Simulation summary

We ran DFT (PBEsol) on ordered AlP₀.₂As₀.₈ (R3̄m) and found that its electronic DOS in a window of about ±0.2 eV centered on the Fermi energy is 0.354 states/eV per atom. We ran PET-OMAD-S (machine-learned potential) on Pd5AuSn3 (P63/mcm) and found that its Voigt–Reuss–Hill shear modulus is 31.87 GPa, its polycrystalline Young's modulus (Hill) is 89.07 GPa, its second-order elastic constant C11 is 209.2 GPa, its second-order elastic constant C12 is 134.2 GPa, its second-order elastic constant C13 is 103.8 GPa and its second-order elastic constant C33 is 205.1 GPa.